Calculated properties

rev-vdW-DF2 gives SiBr₃* → SiBr₂* + Br* on the Si-terminated tetragonal MoSi₂(112) surface (remark: the saddle has no imaginary mode on a rigid slab; the saddle is mainly another motion than the bond's breaking) a Br–Si distance in the transition state, breaking bond of 2.42 Å, a q_Bader(ads) at the TS of -0.42 e and a zero-point energy correction to the forward activation energy of -0.02 eV.